Compound; Symmetry; System; Theory; Remark; Result
Zn4BeS5; I-4m2; F on S's site, site 2c at 0 0.5 0.25; r2SCAN with HSE06 band edges; -; "transition level above valence band (+1/-1) 2.49 eV; transition level below conduction band (+1/-1) 1.27 eV"
CeNi4Si; Cmmm; (001) surface, ending in Ni2Si over CeNi2; r²SCAN; -; work function 4.93 eV
cadmium zinc selenide (Cd4ZnSe5); R3m; antisite selenium on the cadmium sublattice, Wyckoff site 3a, (x, y, z) = (0, 0, 0.4), atomic chemical potentials minimizing the defect formation energy; r2SCAN+rVV10 with HSE06 band edges; -; formation energy with Fermi level in mid gap 1.48 eV
β-silver metavanadate; Cm; silver self-interstitial; r2SCAN with HSE06 band edges; further charges may be stable; "unpaired electrons (charge +1) 0.00; unpaired electrons (charge 0) 1"
magnesium cadmium selenide (MgCdSe2); P3m1; antisite cadmium on the selenium sublattice, site at 0 0 0.63, multiplicity 1, Wyckoff letter a; r2SCAN+rVV10 with HSE06 band edges; -; "transition level above valence band (+2/+1) 1.56 eV; transition level below conduction band (+2/+1) 0.80 eV; transition level above valence band (+1/0) 1.72 eV; transition level below conduction band (+1/0) 0.64 eV"
ZnInGaO4 (indium gallium zinc oxide); R3m; manganese substituting for gallium; r2SCAN with HSE06 band edges; "further charges may be stable; Its formation energy is below zero at every Fermi level, so either the crystal takes up this defect in bulk, or a competing phase that would limit it isn't listed"; "unpaired electrons (charge +2) 2; unpaired electrons (charge +1) 3; unpaired electrons (charge 0) 4"
Mg4Te3Se; P-4m2; (001) surface, ending in half a plane of Mg over Se and, on the other side, ending in half a plane of Mg over Te, Mg, Te, Mg and Te; r2SCAN+rVV10; -; "mean surface energy 0.71 J/m²; filled surface states above valence top 1.03 eV; mean tensile surface stress averaged over directions -0.9 N/m"
Ba2AgTeO6(101) surface; I4/m; O termination above Ba, O and O and, on the other side, Ag termination above O; r²SCAN; -; "mean surface energy 0.88 J/m²; filled surface states above valence top 0.13 eV; mean tensile surface stress averaged over directions 0.2 N/m"
cesium thulium zinc telluride (CsTmZnTe3); Cmcm; fluorine substituting for tellurium, at (0, 0.38, 0.55), Wyckoff 8f; r2SCAN+rVV10 with HSE06 band edges; -; "zero phonon line (hole capture at charge -1) 1.21 eV; relaxation energy (hole capture at charge -1) 0.78 eV; mean phonon energy (hole capture at charge -1) 17 meV; lower bound on the Huang Rhys factor (hole capture at charge -1) 45.9; classical barrier to nonradiative capture (hole capture at charge -1) 0.06 eV"
barium zinc oxide (Ba2ZnO3); C2/c; missing oxygen atom, 4e site, x = 0, y = 0.0, z = 0.25, in the growth limit that most favours the defect; r2SCAN with HSE06 band edges; further charges may be stable; formation energy with Fermi level in mid gap 0.95 eV
RbPbIO6; P6322; (10-12) surface, ending in O over O, from the bulk band edges; HSE; -; electron affinity 4.95 eV
BaPd3Cu2; P6/mmm; (10-10) surface, ending in BaPd over Cu; r²SCAN; -; work function 2.84 eV
LaRu2Ge2; I4/mmm; (001) surface, ending in half a plane of La over Ge; r²SCAN; -; outer atoms move out from slab middle (La) -0.48 Å
Y2SiO5 (yttrium orthosilicate); P21/c; silicon self-interstitial; r2SCAN with HSE06 band edges; further charges may be stable; "unpaired electrons (charge +4) 0.00; unpaired electrons (charge +2) 0.00; unpaired electrons (charge -2) 0.00; unpaired electrons (charge -3) 1; unpaired electrons (charge -4) 0.00"
lanthanum palladium aluminum germanide (La3PdAl3Ge2); P-62m; (11-20) surface, half a plane of Al termination above Al; r²SCAN; -; work function 3.43 eV
zinc-blende indium phosphide; F-43m; missing phosphorus atom complexed with a missing indium atom; r²SCAN; v_In can rearrange into a lower defect; "binding energy (positive if they attract) (v_In(-1) + v_P(+1) → v_In–v_P(0)) 2.10 eV; binding energy (positive if they attract) (v_In(-3) + v_P(+1) → v_In–v_P(-2)) 1.98 eV"